DFT results

- Mo(110) (bare) against a-Si3N4 terminated by NH2 at 4.3 per nm² and NH at 4.3 per nm², initial uptake of MoCl5 after the inhibitor diethyl disulfide (100 Pa; a layer with a one-molecule gap in each cell wherever it stays), p_precursor = 10 Pa: transition-state theory on rev-vdW-DF2//r²SCAN+rVV10 (no better than guessing on published processes) (remark: this method missed its lab check on sticking probabilities; first steps on ideal surfaces, not a film's selectivity; one patch of a glass that a learned potential made; the limits are for a further step that takes 1 s or no time; the slab has a lower form; this approach missed its lab check on selectivity; uptake on Mo(110) is rough; uptake on Si3N4 may be too high) lower bound on the orders of magnitude by which uptake is faster on Mo(110) than on Si3N4 at 550 °C 0.4, log10(uptake rate on Mo(110) / uptake rate on Si3N4) at 550 °C, upper limit 1.4